Calculated properties

Q: What does DFT (r2SCAN) give for a thin film exposing the (101) face of Sr2Ag2In (film thickness ~9 Å, plane indexed on the ordered lattice, Ba replacing the outermost Sr atoms)?
A: The density of states within about 0.2 eV of the Fermi level is 0.643 states/eV per atom.

Q: What does DFT-LDA give for the (11-20) surface of PtNi3Cu2Al4 [P3m1, #156] (4.0 Å thick film)?
A: The density of states within about 0.2 eV of the Fermi level is 0.575 states/eV per atom.

Q: What does BLYP give for the (100) surface of CoPtPdNi [I-4m2, #119] (5.6 Å thick film)?
A: The density of states within about 0.2 eV of the Fermi level is 1.443 states/eV per atom and the largest spin moment on one atom is 2.041 μB.

Q: What does r2SCAN+SOC give for a thin film exposing the (001) face of LuSn2 (thickness ≈ 8 Å, Sc substituted for the outermost Lu)?
A: The density of states within about 0.2 eV of the Fermi level is 0.499 states/eV per atom.

Q: What does DFT (PBEsol) give for the (010) surface of IrTe5 [C2/m, #12] (4.1 Å thick film) (remark: doubtful)?
A: The density of states within about 0.2 eV of the Fermi level is 0.317 states/eV per atom.

Q: What does WC give for Mg4La2AuAg [Amm2]?
A: The density of states within about 0.2 eV of the Fermi level is 0.651 states/eV per atom.

Task: estimate the HSE12s+SOC result for InTeS [Cmcm, #63].
Answer: density of states within about 0.2 eV of the Fermi level 0.098 states/eV per atom

Task: estimate the hybrid DFT (HSE06) result for the (001) surface of Ru2Si [C2/m] (5.4 Å film).
Answer: density of states within about 0.2 eV of the Fermi level 0.513 states/eV per atom

Q: What does DFT (PBEsol) give for the (10-10) surface of LaPt4Zn2Al [R-3m, #166] (4.9 Å thick film) (remark: doubtful)?
A: The density of states within about 0.2 eV of the Fermi level is 0.551 states/eV per atom.

Task: estimate the DFT (PBEsol) result for a (001) film of Nb2Cu (about 9 Å thick).
Answer: density of states within about 0.2 eV of the Fermi level 1.078 states/eV per atom

Task: estimate the r2SCAN+SOC result for the (101) surface of ordered Ta2Ge0.5Si0.5 [P4/mcc, #124] (7.9 Å thick film).
Answer: density of states within about 0.2 eV of the Fermi level 0.688 states/eV per atom

Q: What does hybrid DFT (HSE06) give for the (100) surface of Ti3Ta [Imm2, #44] (8.4 Å thick film)?
A: The density of states within about 0.2 eV of the Fermi level is 0.724 states/eV per atom.

Q: What does r2SCAN+SOC give for the (11-20) surface of Bi2AsS [R-3m, #166] (4.0 Å thick film)?
A: The density of states within about 0.2 eV of the Fermi level is 0.452 states/eV per atom.

Task: estimate the DFT (PBEsol) result for the (110) surface of IrPtSi [F-43m] (8.0 Å film).
Answer: density of states within about 0.2 eV of the Fermi level 0.516 states/eV per atom

Task: estimate the DFT-LDA result for the (100) surface of YPt3As [I4mm, #107] (10.0 Å thick film).
Answer: density of states within about 0.2 eV of the Fermi level 0.637 states/eV per atom

Task: estimate the hybrid DFT (HSE06) result for the (100) surface of Sn2HgBi2 [P4/mbm, #127] (12.9 Å thick film).
Answer: density of states within about 0.2 eV of the Fermi level 0.281 states/eV per atom